Within rev-vdW-DF2, the band of the rock of CH3 bonded to C (mixed with the C-C stretch of CH2 bonded to C and Si; skeletal bend at Si bonded to C, two Cl and O; the lower in wavenumber of 2 such; one mode per cell) at the reacting site after the step O-H* + Si(nPr)Cl3 → O-Si(nPr)Cl2* + HCl on OH-terminated α-cristobalite SiO₂(101) with 4.9 single Si-OH groups per nm² (cell area 1.6 nm²) (remark: not checked against measurements; the product may have lower forms) is found to have an IR intensity per cell with the field normal to the surface of 0.0 km/mol.

The band of the rock of SiH3 bonded to Ge (2 modes per cell) at the reacting site after the step SiH3CH3(g) → SiH3* + CH3* (at neighbouring atoms of two dimers in one row (bare Ge and bare Ge)) on Si(001)-(2×1):H surface (termination intact outside the sites involved) (cell area 2.4 nm²) was studied in r2SCAN+rVV10 (remark: not checked against measurements; this method's intensities are noisy on Si and Ge, and weak ones by twofold or more; the product may have lower forms), where its IR intensity per cell with the field normal to the surface equals 1.3 km/mol.